Simulation summary

GGA-PBE predicts that TaVO5 in P2_1/m (-1% uniaxial deformation along [100]) has a calculated minimum direct energy gap of 1.686 eV.
HSE06@PBE predicts that SeO2 in Pmc2_1 (-1% (001) biaxial strain) has a calculated minimum direct energy gap of 5.392 eV.
PBE0@PBE gives Ba2CaTeO6 in Fm-3m (at 12 GPa) a calculated minimum direct energy gap of 6.666 eV.
HSE06@PBE gives ZrSiO4 in R-3m a calculated minimum direct energy gap of 5.501 eV.
rev-vdW-DF2 predicts that ScBN2 in Cm has a calculated minimum direct energy gap of 1.120 eV.
DFT-LDA predicts that wurtzite AlSb in P63mc (+1.5% shear strain between [11-20] and [0001]) has a calculated minimum direct energy gap of 1.044 eV. In the lab, unstrained AlSb (zincblende, F-43m) shows a smallest direct gap of 2.22 eV (298 K, electroreflectance).
HSE06@PBE gives LiNbO3-type LiTaO3 (-1.2% (11-20) biaxial strain) a calculated minimum direct energy gap of 5.818 eV. Measurements on unstrained LiTaO3 (R3c) find a smallest direct gap of 4.9 eV (298 K).
GGA-PBEsol gives fluorite-type SnO2 a calculated minimum direct energy gap of 1.788 eV. When SnO2 (rutile, P42/mnm) is measured, the band gap is 3.5 eV.